According to r2SCAN+D3(BJ), triclinic Zn₂SeSF₂ (P1) (remark: doubtful: it includes the strain energy of another functional's geometry) has an enthalpy of mixing ΔH_mix from the C2 end members ZnSeF and ZnSF of 2.380 meV atom⁻¹.